* monoclinic magnesium cadmium tin sulfide (MgCdSnS₃) (#8): GGA-PBEsol cell volume per atom 20.4 Å³ per atom
* tetragonal LaIr₂B₂C (#139): r2SCAN+rVV10 cell volume per atom 13.0 Å³ per atom
* BaIn2Ga2 (I4/mmm), +2.4% biaxial strain in the (110) plane: OFR2 cell volume per atom 25.9 Å³ per atom
* tetragonal Cs₂GeCl₅I (#107): AM05 cell volume per atom 33.7 Å³ per atom